Q: What does vdW-DF2 give for Mg₂MnIBr₅ [Cm] ((010)-layered antiferromagnetic order)?
A: The net magnetization is 0.00 Bohr magnetons per atom.

Task: estimate the r²SCAN result for MnSn4 [Fmmm].
Answer: net magnetization 0.00 Bohr magnetons per atom